Computed values

H2YGaO4 [Pm] by PBE → shortest bond length from H to its first coordination sphere 1.013 Å, maximum first-shell H–neighbour separation r_max 1.022 Å